DFT results

| crystal | space group | system | functional | remark | result |
|---|---|---|---|---|---|
| orthorhombic zirconium lead nitride (Zr3PbN) | Cmcm, orthorhombic | - | Ziman's formula (on r²SCAN's electron-phonon coupling, with PBEsol's spin-orbit correction) | - | temperature coefficient of the phonon-limited resistivity at 300 K 0.368 % per K |
| chalcopyrite-type ZnSiP2 | - | temperature: 300, mass of: Zn, mass: 9.0 | Boltzmann equation in r²SCAN, with Zn's mass set to 9 | - | orientation-averaged phonon thermal conductivity at 300 K from the Boltzmann transport equation using r²SCAN and a modified mass for one element 89.43 W/(m·K); r2SCAN Boltzmann-transport lattice thermal conductivity κ_l along the best-conducting direction at 300 K after mass substitution on one element 93.87 W/(m·K); lattice thermal conductivity along the least conductive direction at 300 K (BTE, r2SCAN, one element's atomic mass modified) 87.21 W/(m·K); κ_lat anisotropy ratio (max/min) at 300 K from the r2SCAN phonon BTE with mass substitution on a single element 1.08; mean phonon thermal conductivity of the isotopically pure crystal at 300 K from the Boltzmann transport equation in r2SCAN, with the mass of one element altered 91.09 W/(m·K); mean phonon Γ/ω at 300 K (r2SCAN BTE, atomic mass of one species altered) 0.32 % |
| AgAl3As2Te2 | P-4m2 | - | DFT (r2SCAN) | - | r2SCAN phonon thermal conductivity in the a direction at 300 K from Boltzmann transport theory 3.82 W/(m·K); phonon thermal conductivity along b at 300 K from r²SCAN Boltzmann transport calculations 3.82 W/(m·K); c-axis phonon thermal conductivity κ_ph at T = 300 K (Boltzmann transport equation, r²SCAN meta-GGA) 1.21 W/(m·K); κ-weighted median phonon MFP (r2SCAN, BTE, 300 K) 16.5 nm; isotope-pure κ_ph at T = 300 K, averaged over directions (BTE, r2SCAN) 2.97 W/(m·K); relative weight of four-phonon processes in the scattering of heat-conducting phonons at 300 K (r2SCAN Boltzmann transport) 20.0 % |
| Tl2Cu2ZrTe4 | C222 | - | r²SCAN+rVV10 | - | bulk modulus B_0 33 GPa |
| Sc2Ni3 | Cmce | - | r²SCAN, at 300 K with vibrations | - | phonon-corrected volume V at 300 K from the r2SCAN meta-GGA 15.12 Å3/atom |
| triclinic NiV2Te2O10 | P-1, triclinic | - | hybrid DFT (HSE06) | - | computed energy band gap 3.00 eV |
| trigonal strontium magnesium arsenide (SrMg2As2) | P-3m1, trigonal | - | DFT (r2SCAN) | - | formation energy from the elements -1.16 eV/atom |
| monoclinic BaMo2O4(PO4)2 | P21/c, monoclinic | element: Ba | r²SCAN, harmonic | - | lowest zone-centre optical mode frequency calculated with r2SCAN (negative if imaginary) 55 cm-1; ω_max(Γ) (r2SCAN, no LO-TO splitting) 1133 cm-1; r2SCAN frequency of the softest cell-doubling mode (imaginary shown as negative) 41 cm-1; r2SCAN most negative phonon frequency (0 if no imaginary modes) 0 cm-1; maximum phonon frequency (r2SCAN) 1145 cm-1; mean vibrational frequency from the r²SCAN functional 462 cm-1 |
| LiSnI3 | R-3 | - | hybrid DFT (HSE06) | - | volume per atom 37.2 Å3/atom |
| rhombohedral rubidium erbium oxide (RbErO2) | R-3m, rhombohedral | - | PBEsol, with HSE06's band energies | - | n-type weighted mobility μ_n(m_d*/m_0)^(3/2) 72 cm²/Vs; μ_e ∥ c in a uniaxial crystal 40 cm²/Vs |
| tetragonal iron rhodium germanide (Fe4RhGe) | P4/mmm, tetragonal | j: 1.4, double counting: fixed, bands: r2scan, kelvin: 600 | r²SCAN+DMFT at 600 K with J = 1.4 eV and a fixed double counting | - | change in resistivity ρ on lowering the assumed scattering rate from Γ to Γ/10 1 %; paramagnetic PF (DMFT, 600 K) 0.1 μW/(cm K²); electronic contribution to the thermal conductivity of the paramagnetic phase at 600 K (DMFT) 10.2 W/(m·K) |
| tetragonal potassium beryllium tin telluride (K2BeSnTe4) | I-42m, tetragonal | - | DFT (r2SCAN) | - | computed energy band gap 1.05 eV |
| triclinic V-Re compound V13Re2(-211) | P-1, triclinic | - | DFT (r2SCAN) | - | surface energy per unit area 2.77 J/m^2 |
| Sc2BiSe | P63/mmc | - | vdW-DF-cx | - | density 6.85 g/cm^3; energy relative to the most stable decomposition products 15 meV per atom; Fermi-level density of states 0.66 per eV per atom |
| Al2WO6 | P-31m | - | hybrid DFT (HSE06) | - | computed minimum direct energy gap 4.36 eV; computed electronic band gap E_g with SOC included 3.81 eV; density 6.67 g/cm^3; energy relative to the most stable decomposition products 71 meV per atom |
| orthorhombic ScSbS3 | Pnma, orthorhombic | - | hybrid DFT (HSE06) | - | formation energy from the elements -1.21 eV/atom |
| CdInSbTe | R3m | - | hybrid DFT (HSE06) | - | volume per atom 35.2 Å3/atom |
| Y4Bi3Te | R-3m | - | DFT (r2SCAN) | - | ratio of the two largest principal plasma energies (smaller/larger) 1; integrated solar absorptance A_sol of an optically flat surface 61 %; T_vis (daylight, 200 nm thick film) 0.00 %; localized surface plasmon resonance quality factor −ε_1/ε_2 at 555 nm 0.00; reflectivity at 555 nm 40 %; difference in %R between polarizations (λ = 555 nm) 1 points |
| monoclinic copper tantalum oxide (CuTaO3) | C2/m, monoclinic | (110)-oriented surface | DFT (r2SCAN) | - | ionization potential 5.03 eV |
| orthorhombic yttrium rhodium silicide (Y2RhSi) | Amm2, orthorhombic | - | anisotropic Eliashberg theory in r²SCAN | - | r2SCAN superconducting critical temperature from the anisotropic Eliashberg equations with any spin–orbit coupling (SOC) correction applied 1.2 K |
| tetragonal lanthanum cobalt nitride (LaCoN3) | P4bm, tetragonal | spin polarization neglected | DFT (r2SCAN) | - | formation energy from the elements -0.46 eV/atom |
| monoclinic BaSiO3 | C2/c, monoclinic | - | a photodiode's simulation (drift-diffusion, with HSE06's gap and AMSET on r²SCAN's bands) | for evenly absorbed light, since the calculation absorbs none | photodetector bandwidth 0.19 GHz; J_sat 61.5 A/cm² |
| orthorhombic strontium gallium germanide (Sr4Ga3Ge) | Amm2, orthorhombic | - | DFT (r2SCAN) | - | bulk modulus B_0 34 GPa |
| rhombohedral hafnium oxide (Hf3O) | R-3c, rhombohedral | (10-10)-oriented surface | DFT (r2SCAN) | - | electron work function 3.20 eV |
| orthorhombic Y2SeO6 | P212121, orthorhombic | - | DFT (r2SCAN) | - | computed energy band gap 3.33 eV |
| tetragonal Pt-Pb compound PtPb2 | I4/mcm, tetragonal | - | DFT (r2SCAN) | - | formation energy from the elements -0.17 eV/atom |
| Zr2AlGe | Amm2 | - | DFT (r2SCAN) | - | formation energy from the elements -0.78 eV/atom |
| Bi2Te | P-3m1 | - | rev-vdW-DF2 | - | formation energy from the elements -0.12 eV/atom |
| rhombohedral bismuth scandium sulfide (BiScS3) | R3c, rhombohedral | - | hybrid DFT (HSE06) | - | computed energy band gap 2.44 eV |
| orthorhombic V2Sb24O41 | P222, orthorhombic | - | DFT (r2SCAN) | - | density 5.99 g/cm^3; energy relative to the most stable decomposition products 65 meV per atom; crystal binding energy relative to isolated atoms 4.25 eV/atom |
| CuIn3P2S2 | P-4m2 | - | DFT (r2SCAN) | - | density 4.73 g/cm^3; energy relative to the most stable decomposition products 15 meV per atom; crystal binding energy relative to isolated atoms 3.47 eV/atom |
| orthorhombic lanthanum sulfide (La4S3) | Cmmm, orthorhombic | (201)-oriented surface | DFT (r2SCAN) | - | electron work function 2.44 eV |